Calculated properties

At the r2SCAN level, Si substituting for Co at the coincidence interface of B20 CoSi(001) with Ru(0001) (one antisite atom per 0.96 nm², matched at 5:15 surface cells, rotated by 11.6°, Ru strained by 2.5% and -1.4%) (remark: this method missed its lab check; an idealized interface, with no sites tried inside the Ru; the host has moments that may be an artifact; the interface was relaxed in a higher electronic state; the conductor would break within itself first) shows a Rice-Wang change in the work of separation per antisite atom (negative if embrittling) (antisite atom on the Ru fracture surface) of -0.56 eV and a change in the work of separation per area (antisite atom on the Ru fracture surface) of -0.09 J/m². At the ωB97M-V//ωB97X-D3(BJ) level, the gas-phase ion-pair formation e⁻ + AsF2Br → AsFBr⁺ + F⁻ + e⁻ (remark: not checked against measurements) shows a thermochemical threshold energy at 0 K of 10.00 eV.